When As$_2$Cs$_3$K$_2$Rb [P3m1] is calculated with HSE06 hybrid DFT, the formation energy is -0.33 eV/atom.
When GaTa$_3$ [Cmcm] is calculated with PET-OMAD-S (machine-learned potential), the modulus of rigidity (Hill average) is 68.76 GPa, the Hill-averaged Young's modulus is 182.9 GPa, the maximum phonon frequency at Γ (simulation cell) is 219.3 cm⁻¹, the polycrystalline Poisson's ratio ν (Hill average) is 0.330, the polycrystalline P-wave velocity is 4.237 km s⁻¹ and the speed of sound (shear waves, polycrystal) is 2.135 km s⁻¹.
We ran PET-OMat-S (machine-learned potential) on LaZrP2 [R-3m] and found that its modulus of rigidity (Hill average) is 56.29 GPa, its Hill-averaged Young's modulus is 141.5 GPa, its elastic stiffness coefficient c$_{11}$ is 162.7 GPa, its elastic stiffness coefficient c$_{12}$ is 51.16 GPa, its elastic stiffness coefficient c$_{13}$ is 72.02 GPa and its elastic stiffness coefficient c$_{33}$ is 157.4 GPa.
We ran SOGGA on AgBa$_2$CuSb$_2$ [P$\bar{6}$m2] (1 + 1 superlattice) and found that its θ$_D$^el is 229.2 K.
We ran GGA-PBEsol on CdNi$_3$ [P6$_3$/mmc] and found that its formation energy is 0.11 eV/atom.
We ran TASK on AsOYZn [P4/nmm] and found that its onset energy of strong light absorption (abs. coeff. 10/μm) is 3.388 eV, its reflectivity at 589 nm is 24.73 %, its refractive index at 589 nm is 2.978, its Im(ñ) at 589 nm is 0.000, its refractive index at 193 nm is 1.301 and its Im(ñ) at 193 nm is 2.233.
We ran GGA-PBEsol on Ni$_2$Pd$_2$Si [Cmm2] (2 + 2 superlattice) and found that its reflectivity at 589 nm is 56.21 %, its refractive index at 589 nm is 2.547, its Im(ñ) at 589 nm is 3.269, its refractive index at 193 nm is 1.281 and its Im(ñ) at 193 nm is 1.729.
When HfNTiZn [P2/m] (1 + 1 superlattice) is calculated with SCAN (remark: doubtful: it includes the strain energy of another functional's geometry), the formation energy is -1.10 eV/atom.
When C$_2$FeY [Cc] is calculated with SevenNet-0 (machine-learned potential), the formation energy is -0.36 eV/atom.
We ran r2SCAN meta-GGA on TaNbGaC [Pc] (2 + 2 superlattice) and found that its density is 10.32 g/cm3, its mean nearest-neighbour distance is 2.333 Å, its a-axis lattice constant is 7.085 Å, its b-axis length is 6.207 Å, its c is 5.379 Å and its β angle of the conventional unit cell is 104.7 degrees.
When Co$_4$CuMnSn$_2$ [P4/mmm] (2 + 2 superlattice) is calculated with r2SCAN meta-GGA (remark: doubtful: it relaxed to a cell whose proportions differ from the given one's by over 8%), the net magnetic moment μ is 0.98 Bohr magnetons per atom.
When Ni2Pd2Au [Pmmn] (2 + 2 superlattice) is calculated with GGA-PBEsol, the volume is 13.6 Å³/atom.